Calculated properties

formula & space group & case & functional & remark & E_a for diffusion, equilibrium c_v, Ni-rich [eV] & E_a for diffusion, equilibrium c_v, Al-rich [eV] \\
\hline
nickel monoaluminide & Pm3̄m & vacancy-mediated Cu diffusion, on Ni's site, paired with a vacancy of Ni, rich limits set by the pure elements or spontaneous vacancies, ignoring other compounds & DFT-r2SCAN & this method missed its lab check; an upper bound; diffusion in real samples may be far faster & 3.88 & 2.82 \\